{"formula": "CNC(CH₃)(O)NC(a) → CH₃C(O)NC(a) + CN(a) on the rhodium (111) surface", "xc": "optB88-vdW//rev-vdW-DF2", "remark": "the same calculation in rev-vdW-DF2 missed its lab check", "activation energy (Ea) relative to the adsorbed reactant state [eV]": 0.03}